bare TiN(100) surface, RuO4 adsorbed on a full inhibitor layer of ethanol (bound by EtOH → C2H5O* + ½ H2; 6.7 per nm²), less one molecule per cell,, 1.78 nm² cell
functional: transition-state theory on r²SCAN+rVV10
remark: not checked against measurements; with estimated vibrations
Arrhenius E<sub>a</sub> for molecular desorption at 250 °C: 6.64 eV
log10 of the prefactor of molecular desorption in s⁻¹ at 250 °C: 17.8
common logarithm of k<sub>des</sub> in s⁻¹ for the molecularly adsorbed species leaving intact at 150 °C: -61.3
common logarithm of k<sub>des</sub> in s⁻¹ for the molecularly adsorbed species leaving intact at 250 °C: -46.2
common logarithm of k<sub>des</sub> in s⁻¹ for the molecularly adsorbed species leaving intact at 350 °C: -35.9

amorphous Si<sub>3</sub>N<sub>4</sub> with 4.3×10¹⁴ cm⁻² NH<sub>2</sub> and 4.3×10¹⁴ cm⁻² NH, (cyclopentadienyl)tris(dimethylamido)hafnium adsorbed on a full inhibitor layer of methanesulfonic acid (bound by MeSO3H + NH2* → CH3SO3* + NH3; 3.4 per nm²), 1.16 nm² cell
functional: transition-state theory on optB88-vdW//r²SCAN+rVV10
remark: not checked against measurements; one patch of a glass that a learned potential made; the slab has a lower form; with estimated vibrations
Arrhenius E<sub>a</sub> for molecular desorption at 250 °C: 0.91 eV
common logarithm of k<sub>des</sub> in s⁻¹ for the molecularly adsorbed species leaving intact at 150 °C: 8.2
common logarithm of k<sub>des</sub> in s⁻¹ for the molecularly adsorbed species leaving intact at 250 °C: 10.3
common logarithm of k<sub>des</sub> in s⁻¹ for the molecularly adsorbed species leaving intact at 350 °C: 11.7

a-SiO<sub>2</sub> slab with 4.1 surface OH per nm², tricarbonyl(trimethylenemethane)ruthenium adsorbed on a full inhibitor layer of tris(dimethylamino)(methyl)silane (bound by SiMe(NMe2)3 + H* → SiC5H15N2* + C2H7N; 1.4 per nm²), 1.45 nm² cell
functional: transition-state theory on HSE06-D3(BJ)//r²SCAN+rVV10
remark: not checked against measurements; one patch of a glass that a learned potential made; the slab has a lower form; with estimated vibrations
Arrhenius E<sub>a</sub> for molecular desorption at 250 °C: 0.58 eV
common logarithm of k<sub>des</sub> in s⁻¹ for the molecularly adsorbed species leaving intact at 150 °C: 10.6
common logarithm of k<sub>des</sub> in s⁻¹ for the molecularly adsorbed species leaving intact at 250 °C: 12.0
common logarithm of k<sub>des</sub> in s⁻¹ for the molecularly adsorbed species leaving intact at 350 °C: 12.8

amorphous Al2O3 with 7.2 OH per nm², MoOF4 adsorbed on a full inhibitor layer of aniline (bound by aniline + OH* → C6H6N* + H2O; 4.5 per nm²), less one molecule per cell,, 1.11 nm² cell
functional: transition-state theory on HSE06-D3(BJ)//r²SCAN+rVV10
remark: not checked against measurements; its electronic state is in doubt; one patch of a glass that a learned potential made; the adsorbed precursor has a lower state, perhaps behind a barrier; the slab has a lower form; with estimated vibrations
Arrhenius E<sub>a</sub> for molecular desorption at 400 °C: 0.98 eV
common logarithm of k<sub>des</sub> in s⁻¹ for the molecularly adsorbed species leaving intact at 250 °C: 8.6
common logarithm of k<sub>des</sub> in s⁻¹ for the molecularly adsorbed species leaving intact at 400 °C: 10.7
common logarithm of k<sub>des</sub> in s⁻¹ for the molecularly adsorbed species leaving intact at 550 °C: 12.1

bare Cu(111), RuO4 adsorbed on a full inhibitor layer of hexanethiol (bound by HexSH → C6H13S* + ½ H2; 6.1 per nm²), less one molecule per cell,, 1.48 nm² cell
functional: transition-state theory on optB88-vdW//r²SCAN+rVV10
remark: not checked against measurements; with estimated vibrations
Arrhenius E<sub>a</sub> for molecular desorption at 250 °C: 2.52 eV
common logarithm of k<sub>des</sub> in s⁻¹ for the molecularly adsorbed species leaving intact at 150 °C: -13.1
common logarithm of k<sub>des</sub> in s⁻¹ for the molecularly adsorbed species leaving intact at 250 °C: -7.3
common logarithm of k<sub>des</sub> in s⁻¹ for the molecularly adsorbed species leaving intact at 350 °C: -3.4

pristine Ru(0001), (2,4-dimethylpentadienyl)(ethylcyclopentadienyl)ruthenium adsorbed on a full inhibitor layer of trimethoxy(propyl)silane (bound by Si(nPr)(OMe)3 → SiC6H15O3* + ½ H2; 1.9 per nm²), 1.57 nm² cell
functional: transition-state theory on optB88-vdW//r²SCAN+rVV10
remark: not checked against measurements; with estimated vibrations
Arrhenius E<sub>a</sub> for molecular desorption at 250 °C: 0.80 eV
common logarithm of k<sub>des</sub> in s⁻¹ for the molecularly adsorbed species leaving intact at 150 °C: 9.3
common logarithm of k<sub>des</sub> in s⁻¹ for the molecularly adsorbed species leaving intact at 250 °C: 11.2
common logarithm of k<sub>des</sub> in s⁻¹ for the molecularly adsorbed species leaving intact at 350 °C: 12.4

a-HfO<sub>2</sub> slab with 6.7 surface OH per nm², HfI4 adsorbed on a full inhibitor layer of bis(dimethylamino)dimethylsilane (bound by SiMe2(NMe2)2 + H* → SiC4H12N* + C2H7N; 1.7 per nm²), less one molecule per cell,, 1.19 nm² cell
functional: transition-state theory on rev-vdW-DF2//r²SCAN+rVV10
remark: not checked against measurements; one patch of a glass that a learned potential made; with estimated vibrations
Arrhenius E<sub>a</sub> for molecular desorption at 250 °C: 1.00 eV
common logarithm of k<sub>des</sub> in s⁻¹ for the molecularly adsorbed species leaving intact at 150 °C: 7.4
common logarithm of k<sub>des</sub> in s⁻¹ for the molecularly adsorbed species leaving intact at 250 °C: 9.6
common logarithm of k<sub>des</sub> in s⁻¹ for the molecularly adsorbed species leaving intact at 350 °C: 11.2

bare W(110), (cyclopentadienyl)tris(dimethylamido)hafnium adsorbed on a full inhibitor layer of benzaldehyde (bound by benzaldehyde → C7H5O* + ½ H2; 2.0 per nm²), less one molecule per cell,, 1.48 nm² cell
functional: transition-state theory on r²SCAN+rVV10
remark: not checked against measurements; with estimated vibrations
Arrhenius E<sub>a</sub> for molecular desorption at 250 °C: 2.46 eV
log10 of the prefactor of molecular desorption in s⁻¹ at 250 °C: 24.0
common logarithm of k<sub>des</sub> in s⁻¹ for the molecularly adsorbed species leaving intact at 150 °C: -5.3
common logarithm of k<sub>des</sub> in s⁻¹ for the molecularly adsorbed species leaving intact at 250 °C: 0.4
common logarithm of k<sub>des</sub> in s⁻¹ for the molecularly adsorbed species leaving intact at 350 °C: 4.1

m-ZrO<sub>2</sub>(-111) hydroxylated with 4.5 bridging OH nm⁻², acetic acid adsorbed, 1.33 nm² cell
functional: transition-state theory on ωB97M-V//r²SCAN+rVV10
remark: not checked against measurements; includes a rearrangement of the surface
Arrhenius E<sub>a</sub> for molecular desorption at 250 °C: 1.45 eV
common logarithm of k<sub>des</sub> in s⁻¹ for the molecularly adsorbed species leaving intact at 150 °C: -0.3
common logarithm of k<sub>des</sub> in s⁻¹ for the molecularly adsorbed species leaving intact at 250 °C: 3.1
common logarithm of k<sub>des</sub> in s⁻¹ for the molecularly adsorbed species leaving intact at 350 °C: 5.3
common logarithm of k<sub>des</sub> in s⁻¹ for the molecularly adsorbed species leaving intact at 450 °C: 6.9

a-TiO<sub>2</sub> slab with 4.1 surface OH per nm², tetrakis(dimethylamido)hafnium adsorbed on a full inhibitor layer of 3-hexyne (bound by hexyne + H* → C6H11*; 2.7 per nm²), less one molecule per cell,, 1.46 nm² cell
functional: transition-state theory on HSE06-D3(BJ)//r²SCAN+rVV10
remark: not checked against measurements; it binds more strongly between the inhibitors; one patch of a glass that a learned potential made; rates may be too high at low temperature; with estimated vibrations
Arrhenius E<sub>a</sub> for molecular desorption at 250 °C: 0.82 eV
common logarithm of k<sub>des</sub> in s⁻¹ for the molecularly adsorbed species leaving intact at 150 °C: 9.3
common logarithm of k<sub>des</sub> in s⁻¹ for the molecularly adsorbed species leaving intact at 250 °C: 11.2
common logarithm of k<sub>des</sub> in s⁻¹ for the molecularly adsorbed species leaving intact at 350 °C: 12.5

pristine Mo(110), bis(ethylbenzene)molybdenum adsorbed on a full inhibitor layer of trimethoxy(propyl)silane (bound by Si(nPr)(OMe)3 → SiC5H13O2* + CH2O* + ½ H2; 2.0 per nm²), 1.54 nm² cell
functional: transition-state theory on r²SCAN+rVV10
remark: not checked against measurements; with estimated vibrations
Arrhenius E<sub>a</sub> for molecular desorption at 250 °C: 0.74 eV
log10 of the prefactor of molecular desorption in s⁻¹ at 250 °C: 18.4
common logarithm of k<sub>des</sub> in s⁻¹ for the molecularly adsorbed species leaving intact at 150 °C: 9.6
common logarithm of k<sub>des</sub> in s⁻¹ for the molecularly adsorbed species leaving intact at 250 °C: 11.3
common logarithm of k<sub>des</sub> in s⁻¹ for the molecularly adsorbed species leaving intact at 350 °C: 12.5

disordered RuO2 layer on Ru(0001), with 3.8 OH per nm² (a model of ruthenium's native oxide), MoCl5 adsorbed on a full inhibitor layer of acetic acid (bound by AcOH + OH* → C2H3O2* + H2O; 3.8 per nm²), less one molecule per cell,, 1.57 nm² cell
functional: transition-state theory on rev-vdW-DF2//r²SCAN+rVV10
remark: not checked against measurements; its electronic state is in doubt; one patch of a glass that a learned potential made; the reference layer relaxed to a lower form; with estimated vibrations
Arrhenius E<sub>a</sub> for molecular desorption at 400 °C: 1.55 eV
common logarithm of k<sub>des</sub> in s⁻¹ for the molecularly adsorbed species leaving intact at 250 °C: 4.1
common logarithm of k<sub>des</sub> in s⁻¹ for the molecularly adsorbed species leaving intact at 400 °C: 7.4
common logarithm of k<sub>des</sub> in s⁻¹ for the molecularly adsorbed species leaving intact at 550 °C: 9.5

bare C54-phase TiSi<sub>2</sub>(001), pyridine adsorbed, 1.57 nm² cell
functional: transition-state theory on rev-vdW-DF2//r²SCAN+rVV10
remark: not checked against measurements; the slab has a lower form
Arrhenius E<sub>a</sub> for molecular desorption at 250 °C: 1.42 eV
common logarithm of k<sub>des</sub> in s⁻¹ for the molecularly adsorbed species leaving intact at 150 °C: 1.0
common logarithm of k<sub>des</sub> in s⁻¹ for the molecularly adsorbed species leaving intact at 250 °C: 4.3
common logarithm of k<sub>des</sub> in s⁻¹ for the molecularly adsorbed species leaving intact at 350 °C: 6.4
common logarithm of k<sub>des</sub> in s⁻¹ for the molecularly adsorbed species leaving intact at 450 °C: 8.0